DFT results

With PET-OMAD-S (machine-learned potential), we obtain for orthorhombic ScInZnSe₃ (space group Cmcm) a lowest optical phonon frequency at Γ (imaginary shown as negative) of 25.33 cm⁻¹. Calculations on Sn2SeTe (space group Pmmn) (on the lattice of Pb2SeTe) with SCAN yield a computed bandgap of 0.00 eV. With HSE06, we obtain for trigonal MgCdSTe (space group P3m1) a lowest optical phonon frequency at Γ (imaginary shown as negative) of 43.01 cm⁻¹. With MACE-MPA-0 (machine-learned potential), we obtain for tetragonal Zr₄AuCu (space group I422) an enthalpy of formation of -0.23 eV per atom. With r2SCAN, we obtain for hexagonal Rb₂Ag₂SeTe (space group P-6m2) (cell parameters taken from K₂Ag₂SeTe) a computed direct band gap of 0.460 eV. With HISS+SOC, we obtain for hexagonal Sr₃Ca₃As₄P₂ (space group P-62m) an atomic volume of 27.8 Å³/atom. Calculations on triclinic In₂Si₂S₃O₃ (space group P1) with r2SCAN yield an atomic volume of 17.2 Å³/atom. With r2SCAN, we obtain for Hg3In3As2PSe3 (space group Cm) a lattice parameter along the a axis of 7.454 Å, a b of 12.91 Å, a cell parameter along the c axis of 7.516 Å, a mass density of 6.634 g/cm^3, a mean nearest-neighbour (NN) spacing of 2.570 Å and a lattice parameter β (conventional cell) of 109.3 degrees. With r2SCAN, we obtain for SnGe8Pb3 (space group Pmm2) an atomic volume of 28.2 Å³/atom. Calculations on rhombohedral NaFeO₃ (space group R-3c) (cell parameters taken from NaRuO₃) with PBEsol+SOC yield a net magnetic moment μ of 0.00 μB/atom. With PET-OMat-S (machine-learned potential), we obtain for cubic ordered Hf₀.₅Zr₀.₅Mo₂ (space group F-43m) a maximum zone-centre vibrational frequency of the computational cell of 331.3 cm⁻¹. With HSE06, we obtain for monoclinic KYSeS (space group C2/m) a computed bandgap of 3.03 eV. Calculations on rhombohedral TiTa₅C₃ (space group R3) with HSE06 yield an atomic volume of 13.6 Å³/atom. Calculations on hexagonal ZrReSi (space group P-62m) with HSE06 yield a DOS within ~0.2 eV of EF of 0.212 states/eV per atom. Calculations on monoclinic HfZrGe₂O₈ (space group Cm) with r2SCANh+SOC yield a computed direct band gap of 5.564 eV. Calculations on rhombohedral Ba₂HgCu (space group R3m) with MACE-MPA-0 (machine-learned potential) yield an atomic volume of 42.4 Å³/atom. With PBEsol, we obtain for tetragonal CuScGeS₄ (space group I-4) an atomic volume of 22.0 Å³/atom. With HSE06, we obtain for tetragonal Y₂ScInN₄ (space group P4/mmm) a computed direct band gap of 0.952 eV. Calculations on monoclinic Cs₅K₃S₂Se₂ (space group Cm) (+2.4% axial strain along [100] at fixed cross-section) with r2SCAN yield a mean nearest-neighbour (NN) spacing of 3.447 Å, a shortest S nearest-neighbour distance of 3.333 Å and a maximum first-shell bond length around sulfur of 3.624 Å. With HSE06, we obtain for GaSbO4 (space group P21/c) a computed bandgap of 3.20 eV. Calculations on rhombohedral La₂ZnTiO₆ (lanthanum zinc titanate) (space group R-3) with r2SCAN (remark: without LO-TO splitting) yield a highest phonon wavenumber at q = 0 (without LO–TO splitting) of 721 cm⁻¹. With SOGGA, we obtain for cubic ordered Ti₀.₅Zr₀.₅Zn (space group Fm-3m) a Drude plasma energy ħω_p averaged over directions of 1.564 eV, an orientationally averaged ρλ figure of merit of 68.35 10⁻¹⁶ Ω m², a Poisson's ratio (Hill) of 0.313, a polycrystalline longitudinal elastic wave velocity vl of 5.343 km s⁻¹, a vt (polycrystal) of 2.788 km s⁻¹ and an elastic Debye temperature θD of 366.1 K. With r2SCAN+D3(BJ)-ATM, we obtain for Ti6In2N (space group P-3m1) (on the lattice of Ti6Al2N) a DOS within ~0.2 eV of EF of 0.990 states/eV per atom. Calculations on orthorhombic ordered InAs₀.₇₅Sb₀.₂₅ (space group Pmm2) with LDA yield a lowest optical phonon frequency at Γ (imaginary shown as negative) of 40.45 cm⁻¹.